DFT results

PBEsol run on tetragonal CoNi2Ga (space group P4/mmm, No. 123), -2% equibiaxial strain in (001) finished: net moment = 0.4 μB per atom
PBEsol run on PuTl3 (space group Pm-3m), +1.5% biaxial strain in the (111) plane finished: net moment = 0.0 μB per atom
LDA run on hexagonal TaVSi (space group P-62m, No. 189) finished: net moment = 0.0 μB per atom
r2SCAN run on Mn4N3 (space group I4/mmm) finished: net moment = 1.7 μB per atom
PBEsol run on tetragonal ScMn2Al5 (space group I4/mmm, No. 139) finished: net moment = 0.0 μB per atom
HSE06 run on orthorhombic RhCoPtAl (space group Pmmm, No. 47), spin spiral with a rotation angle of 120° finished: net moment = 0.0 μB per atom
r2SCAN run on UPtSb (space group P63/mmc) finished: net moment = 1.0 μB per atom
LDA run on hexagonal MnPdP (space group P-62m, No. 189), 120-degree spin ordering finished: net moment = 0.0 μB per atom
HSE06 run on orthorhombic Zr6FeIn5 (space group Immm, No. 71) finished: net moment = 0.2 μB per atom
LDA run on W3VS6Se2 (space group P3m1), at 2 GPa finished: net moment = 0.1 μB per atom
HSE06 run on 2H-VTe2 (space group P6_3/mmc, No. 194) finished: net moment = 0.3 μB per atom
WC run on cubic Ru2FeAl (space group Fm-3m, No. 225), ferromagnetic alignment finished: net moment = 0.8 μB per atom
PBEsol run on trigonal Gd2CN2O2 (space group P-3m1, No. 164), +1.6% (0001) biaxial strain, out-of-plane dimension fixed finished: net moment = 2.0 μB per atom
r²SCAN+rVV10 run on NiAg2Mn2O6 (space group R3), at 6 GPa finished: net moment = 0.2 μB per atom
AM05 run on tetragonal Li2MnSiSe4 (space group I-42m, No. 121), +2.25% equibiaxial strain in (001) finished: net moment = 0.6 μB per atom
PBEsol run on rhombohedral CdMn3Se2Te2 (space group R3m, No. 160), at 2 GPa (remark: not the ground state) finished: net moment = 1.8 μB per atom
r2SCAN run on tetragonal BaPbUCoO6 (space group I-4m2, No. 119) finished: net moment = 0.3 μB per atom
v2-sregTM run on monoclinic Co2Ni3Pt3Al4 (space group Pm, No. 6), at 5 GPa finished: net moment = 0.3 μB per atom
HSE06 run on tetragonal PdMn (space group P4/mmm, No. 123) (remark: doubtful: it relaxed to a cell whose proportions differ from the given one's by over 8%) finished: net moment = 0.0 μB per atom
HSE06 run on LuVNO (space group P4/mmm), +3% biaxial strain in the (001) plane finished: net moment = 0.0 μB per atom
PBEsol run on tetragonal MgMnSi (space group P4/nmm, No. 129), ε_[001] = -1.2%, uniaxial finished: net moment = 0.6 μB per atom
PBEsol run on ScMnSn (space group Pnma) finished: net moment = 0.0 μB per atom
r2SCAN run on hexagonal MnNi6Zn (space group P-6m2, No. 187), ε_[1-100] = -2.4%, uniaxial finished: net moment = 0.9 μB per atom
PBEsol run on tetragonal USb2 (space group P4/nmm, No. 129) (remark: not the ground state) finished: net moment = 0.6 μB per atom